First-principles data

r2SCAN ΔSCF on r2SCAN+rVV10 geometries gives a surface F atom (bonded to Hf; accepting an H bond from F; 1.5 Å below the adsorbate-free surface's top heavy atom) beside intact adsorbed HF on amorphous HfO$_2$ bearing 6.7 fluorine atoms per square nanometer (coverage 0.84 per nm²) (remark: its lab check passed, but had no case like this; one small patch, and a learned potential made the glass; the surface is metastable, as it has a lower form; at best metastable, as a reacted form is lower; a bond of the surface opens) a binding energy E$_b$ of the fluorine 1s level with respect to the vacuum level of the surface without adsorbates (calibrated to one measured line) of 691.84 eV.
PBEsol + SOC + Landauer transport gives the bcc W Σ5 (210)[001] symmetrical tilt grain boundary containing P (substituting for W, 1.11 solute atoms per nm²) (remark: the same calculation in r2SCAN missed its lab check on pure metals' clean boundaries; the functionals differ widely on the added resistance; may not be converged) an excess specific resistance relative to the clean boundary of -0.010 fΩ m², an area-specific resistance of 1.58 fΩ m², a R̄ of 55.6 % and a G/A (Landauer) of 0.3515 ×10¹⁵ S/m².
rev-vdW-DF2 predicts that Si3H8 adsorbed on Si-terminated PtSi(011) (axes b < a < c) precovered with 3.8 CH2CHCH2 per nm² (1.58 nm² cell) (remark: this method missed its lab check on clean surfaces) has an adsorption energy, with more negative values meaning stronger binding of -0.48 eV and a ΔE$_{ads}$ relative to the clean surface (positive = weaker adsorption) of 0.00 eV.
LAK on r2SCAN geometries gives an O atom (bonded to 3 In and 1 Zn; 3.81 Å from the defect) at interstitial H (charge -1; as a hydroxyl; nearest metals Zn at 2.5 Å, Zn at 2.6 Å, Zn at 2.6 Å, In at 2.7 Å and In at 2.8 Å) in indium zinc oxide (amorphous, 2 In per 1 Zn) (remark: such values missed their lab check; a learned potential made the glass; it may ionize in a larger cell; metals trap two of the electrons, and in HSE06 such forms are almost never as stable as charge +1) a C_Q(¹⁷O) of -1.68 MHz.
LAK ΔSCF on r2SCAN geometries predicts that a W atom (bonded to 1 H at 1.86 Å and 10 W at 2.66 to 3.23 Å; bonded to the added H; 2.1 Å into the electrode from the electrode's outer plane) at interstitial H (3.3 Å into the electrode from the electrode's outer plane) in a stack of W(110)/monoclinic HfO$_2$(010)/W(110) with an excess of 5.6 O atoms nm⁻² (remark: atoms' shifts narrowly missed their lab check; one small model of the interface) has a W 4f CLS vs. the same atom with the defect absent of 0.13 eV.
DFT-HSE06 predicts that a defect pair of the O self-interstitial and a Cl atom occupying an O lattice site (O$_\text{i}$–Cl$_\text{O}$) in baddeleyite (ZrO$_2$) (charge -2, spin 1/2, on the O site with 3 Zr at a mean 2.09 Å, about C1 symmetry, nucleus: O with 4 Zr at 2.13 to 2.23 Å, 2.16 Å from the atom with the most spin) has a ¹⁷O HFC principal value A$_{ii}$ (lowest in magnitude) of 3.40 MHz, an oxygen-17 hyperfine interaction tensor eigenvalue with the middle absolute value of -4.75 MHz, a ¹⁷O principal hyperfine coupling constant (largest in magnitude) of 5.12 MHz and a core contribution to the ¹⁷O Fermi contact term of 0.61 MHz.
DFT-HSE06 predicts that a defect pair of the N self-interstitial and a Sc atom occupying an Al lattice site (N$_\text{i}$–Sc$_\text{Al}$) in wurtzite AlN (P6$_3$mc) (charge +1, spin 1, about Cs symmetry, nucleus: N with 4 Al at 1.84 to 1.91 Å, 2.72 Å from the atom with the most spin, mean of 2 alike) has an integrated p spin density inside the atomic PAW sphere of 0.020 electrons.
DFT-HSE06 predicts that O vacancy with added S near the amorphous Al$_2$O$_3$/amorphous InGaZnO$_4$ interface (5.1 Å into the amorphous Al2O3 from interface 1) (remark: one site in one model; a metastable level; the glass itself may hold the carrier; this method missed its lab check) has a thermodynamic transition level ε(+3/+2) relative to the valence band maximum of amorphous InGaZnO$_4$ of 0.40 eV.
r2SCAN+rVV10 gives a rearranged form of amorphous Ta2O5 with OH, after adsorbing 1.6 HCl per nm² (1.27 nm² cell) (remark: from a provisional projection; one patch of a glass that a learned potential made; the starting surface has a lower form) a pre-modification mean ICOHP of the back bonds to O that survive, at surface Ta that becomes bonded to 1 added Cl of -6.40 eV and a post-modification mean ICOHP of surviving back bonds to O at surface Ta bonded to 1 added Cl of -6.09 eV.
RPBE//rev-vdW-DF2 predicts that the reaction Ni(CH2CHCH2)2* → Ni(CH2CHCH2)* + CH2CHCH2* on Ni-terminated δ-Ni2Si(100) (axes b < a < c) precovered with 5.7 Cl per nm² (1.05 nm² cell) (remark: the saddle has no imaginary mode on a rigid slab; close to its periodic image, so may depend on the cell's size) has an apparent activation barrier, referenced to the gas-phase reactant of 1.27 eV.
DFT-r2SCAN predicts that the recoil ejection of TiF from the surface of initially clean TiN(100) with 8.4 F atoms added per nm² (kick along the outward normal to the group TiF as a whole, which has 5 Ti-N bonds to the surface and whose Ti lies 1.77 Å below the highest atom, 0.71 nm² cell at 0 K) has a mean Ti–N anchoring bond length, pre-kick of 2.17 Å, a pre-kick Ti-F bond length in the group of 1.77 Å, a net Bader charge on the group before the kick of 1.45 e, a net Bader charge of the kicked titanium atom prior to recoil of 2.04 e and a pre-recoil average Bader net charge of the nitrogen atoms bonded to it of -1.65 e.
LAK on r2SCAN geometries predicts that an O atom (bonded to 1 In and 3 Zn; to 1 In and 2 Zn without the defect; 2.78 Å from the defect) at interstitial H (charge -1; as a hydroxyl; nearest metals Ga at 2.5 Å, Zn at 2.6 Å, Zn at 2.6 Å, Zn at 2.9 Å and Ga at 2.9 Å) in non-crystalline In–Ga–Zn oxide with [In]:[Ga]:[Zn] = 1:1:4 (remark: such values missed their lab check; a learned potential made the glass; it may ionize in a larger cell; metals trap two of the electrons, and in HSE06 such forms are almost never as stable as charge +1) has a C_Q(¹⁷O) of -1.79 MHz.
RPBE//r2SCAN+rVV10 predicts that the etch step (*F)(*O)2(*OH)GaF2 → the surface without it + GaF3(g) (GaF3 leaving; once the site has reacted with 3 HF) on β-Ga$_2$O$_3$(010) surface without terminating groups (1.37 nm² cell) (remark: not checked against measurements; it's only for a move to another site; the saddle may be that of another motion; the surface is metastable, as it has a lower form) has an activation energy barrier of 1.08 eV and a backward barrier from the surface-bound products of 1.00 eV.
CCSD(T)//ωB97X-D3(BJ) predicts that the gas-phase dissociation AlCl3(PMe3) → AlCl3 + PMe3 (remark: not checked against measurements) has a bond strength (BDE, 0 K) of 1.54 eV.
r2SCAN + harmonic transition-state theory predicts that interstitial P diffusion in NiSi (Pnma) (at rest P takes a site of Si and pushes that atom out, in the slowest direction, along [001]) (remark: not checked against measurements; the lowest interstitial has a host atom off its site, which may take a high barrier to reach; in the undisturbed crystal it would dissolve less, bind to vacancies much more strongly and perhaps move faster; one saddle of the network is mostly a move of host atoms, with an assumed prefactor; most of the impurity would be trapped at vacancies, so a measured diffusivity would be lower; reaching this path from the most stable site may cost more) has a log10 of the diffusion coefficient in m²/s at 100 °C of -31.7, a log10 of the diffusion coefficient in m²/s at 400 °C of -20.5, a log10 of the diffusion coefficient in m²/s at 800 °C of -15.4, an activation energy for diffusion from the Arrhenius slope at 400 °C of 1.86 eV and a log10 of the diffusion pre-exponential factor D$_0$ (m²/s) at 400 °C of -6.5.
DD-PBE0 on HSE06 geometries gives a defect pair of Te at a substitutional site and Bi at a substitutional site (Te$_\text{Si}$–Bi$_\text{Si}$) in diamond cubic Si (Fd-3m) (charge 0, spin 1/2, about C3v symmetry, nucleus: Si with 4 Si at 2.36 Å, 4.48 Å from the atom with the most spin, mean of 3 alike, the higher in isotropic coupling's size of 2 such) (remark: probably depends on the cell's size; the isotropic part lacks core polarization) a ²⁹Si isotropic hf coupling (A$_{xx}$ + A$_{yy}$ + A$_{zz}$)/3 of -21.7 MHz and an A$_{dip}$(²⁹Si) (A∥ = A$_{iso}$ + 2A_dip) of 0.12 MHz.
DFT-r2SCAN gives a defect pair of an Y atom occupying a Zr lattice site and a F atom occupying an O lattice site (Y$_\text{Zr}$–F$_\text{O}$) in ordered Hf$_{0.5}$Zr$_{0.5}$O$_2$ (Pc) (an ordered alloy, in its lowest form at each charge) (remark: not checked against measurements) a lowest principal elastic dipole moment at charge -2 and E$_F$ = E$_v$ (positive sign: defect expands the lattice) of 5.7 eV, an intermediate principal value of the force dipole tensor (elastic dipole, positive for dilation of the crystal) in the -2 charge state, E$_F$ at the valence band top of 14.5 eV and a largest elastic dipole eigenvalue at charge -2, Fermi energy at the valence-band maximum (positive if the lattice expands) of 21.9 eV.
r2SCAN on HSE06 geometries predicts that a Pd atom occupying a Si lattice site (Pd$_\text{Si}$) in 4H-SiC (4H polytype, charge -2, spin 1, on the hexagonal site of Si, about C3v symmetry, nucleus: Si with 4 C at 1.80 to 1.90 Å, 3.08 Å from the atom with the most spin, mean of 3 alike) (remark: the ground state is unsure; the isotropic part lacks core polarization) has a ²⁹Si isotropic hf coupling (A$_{xx}$ + A$_{yy}$ + A$_{zz}$)/3 of -8.59 MHz and an A$_{dip}$(²⁹Si) (A∥ = A$_{iso}$ + 2A_dip) of -0.54 MHz.
RPBE//rev-vdW-DF2 gives atomic Cl adsorbed on Si-terminated C54-TiSi2(111) precovered with 5.9 I per nm² (1.36 nm² cell) (remark: the same calculation in rev-vdW-DF2 missed its lab check on clean surfaces; the surface itself rearranges; the layer has a lower arrangement that the search missed) an adsorption energy, with more negative values meaning stronger binding of -2.40 eV and a ΔE$_{ads}$ relative to the clean surface (positive = weaker adsorption) of 0.47 eV.
DFT-PBEsol gives the band of the bend of OH bonded to Si (the highest in wavenumber of 3 such; one mode per cell) at the reacting site after the step O-H* + SiPh(OMe)3 → O-SiPh(OMe)2* + MeOH on (101)-oriented alpha-cristobalite SiO$_2$ with 4.9 Q3 Si-OH surface sites per nm² (1.6 nm² cell) (remark: such values missed their lab check in r2SCAN+rVV10; another conformer than in r2SCAN+rVV10; the product may have lower forms) a harmonic frequency ω of 1050 cm^-1.
r2SCAN+rVV10 with PBEsol's Born charges and ε∞ predicts that Sr$_5$Ti$_4$O$_{13}$:Ca (Ruddlesden-Popper structure, 1 Ca in place of Sr per 2 f.u.) (stress-free, space group P1, the ideal Ruddlesden-Popper cell's axes a ≤ b, single domain at 0 K and fixed strain) (remark: this method missed its lab check; functionals disagree over twofold along one direction; the cell is polar, so this may be a frozen ferroelectric's response) has an avg. static dielectric constant κ of 248, a static ε$_r$ (E ∥ a) of 403, a total (electronic + ionic) dielectric constant along b of 290 and a static permittivity ε$_c$ of 52.1.
DFT-HSE06 predicts that a defect pair of an Y atom occupying an Al lattice site and a N atom occupying an O lattice site (Y$_\text{Al}$–N$_\text{O}$) in corundum (Al$_2$O$_3$) (charge 0, spin 1/2, about C1 symmetry, nucleus: Al with 5 O at 1.83 to 1.99 Å and 1 N at 1.92 Å, 1.92 Å from the atom with the most spin) (remark: the sign means little, as η is near 1) has a quadrupole coupling constant C$_Q$(²⁷Al) of 4.29 MHz and an EFG asymmetry parameter η of 0.97.
HISS gives a Mg atom occupying an In lattice site (Mg$_\text{In}$) in bixbyite In$_2$O$_3$ (on the In site with 6 O neighbours at a mean 2.19 Å, net spin 1 μB at charge 0 and 0 μB at charge -1, in a metastable form at charge -1) (remark: the same atoms are lower as another defect) a generalised configuration coordinate offset ΔQ between the 0 and -1 charge states of 3.23 amu^½ Å and a peak atomic displacement for the 0/-1 charge-state pair of 0.31 Å.
LAK on r2SCAN geometries gives an O atom (bonded to 4 In; 2.47 Å from the defect) at an O vacancy (charge +2; the missing O was bonded to 3 In and 1 Ga; nearest metals In at 2.1 Å, Ga at 2.2 Å, In at 2.3 Å, In at 2.6 Å and Ga at 3.4 Å) in indium gallium oxide (amorphous, 1 In per 1 Ga) (remark: such values missed their lab check; a learned potential made the glass) a C_Q(¹⁷O) of 3.18 MHz.